GGA-PBEsol predicts that a neutral N_i center in hexagonal Cu3Ge in #194 (24-atom simulation cell, Cu-rich chemical potentials) has an E_form of 2.4 eV.
PET-MAD-S 1.6 (machine-learned potential) gives a neutral V_La center in tetragonal La2Pd2In in #127 (30-atom supercell, referenced to the pure elements) an E_form of 3.4 eV.
HSE06 hybrid DFT gives a neutral V_Se center (site 2 of 2) in rhombohedral Y8C3Se4O in #166 (32-atom supercell, referenced to the pure elements) (remark: doubtful: it includes the strain energy of another functional's geometry) an E_form of 4.4 eV.
HSE06 hybrid DFT gives a neutral V_C center (next to 4 Nb and 2 Ta) in triclinic TiNb4TaC6 in #1 (36-atom supercell, referenced to the pure elements) (remark: doubtful: it includes the strain energy of another functional's geometry) an E_form of 0.2 eV.
vdW-DF-cx gives a neutral V_Sr center (site 1 of 2) in rhombohedral Sr2RuGa in #160 (28-atom supercell, referenced to the pure elements) (remark: doubtful: it includes the strain energy of another functional's geometry) an E_form of 2.4 eV.
GGA-PBEsol gives a neutral v_V center (site 3 of 5) in orthorhombic V12CuGe3 in #47 (32-atom supercell, referenced to the pure elements) an E_form of 2.1 eV.
r2SCAN meta-GGA gives a neutral V_Ni center in tetragonal HfNi4Si2 in #136 (28-atom supercell, referenced to the pure elements) an E_form of 1.8 eV.
r2SCAN+D3(BJ)-ATM gives a neutral V_Cd center in trigonal CdZn2STe2 in #156 (24-atom supercell, referenced to the pure elements) an E_form of 3.3 eV.
GGA-PBEsol predicts that a neutral N_i center in orthorhombic Ti2NbAl9 in #71 (36-atom supercell, referenced to the pure elements) has an E_form of -0.8 eV.
r2SCAN meta-GGA gives a neutral Ga_i center in triclinic In6GaSb7 in #1 (28-atom supercell, referenced to the pure elements) (remark: doubtful) an E_form of 1.5 eV.
r2SCAN+rVV10 gives a neutral V_Ge center (site 1 of 3) in hexagonal ZrCr6Ge6 in #191 (39-atom supercell, referenced to the pure elements) an E_form of 2.7 eV.
r2SCAN+SOC predicts that a neutral V_Pb center (site 2 of 2) in orthorhombic InPb2I5 in #69 (32-atom supercell, referenced to the pure elements) (remark: doubtful: it includes the strain energy of another functional's geometry) has an E_form of 2.5 eV.